Simulation summary

According to r2SCAN+rVV10, TiN(100) on a BeAl<sub>2</sub>O<sub>4</sub>(010) substrate has a shortest distance across of 1.88 Å and an interface dipole of -0.250 eV.

At the r2SCAN+rVV10 level, MoB<sub>2</sub>(10-11) on a hexagonal CdSe(10-10) substrate shows a shortest distance across of 2.55 Å and an interface dipole of -0.560 eV.